[r2SCAN] Er3Si5/Ge(111) Schottky junction: interface energy = -0.10 J/m²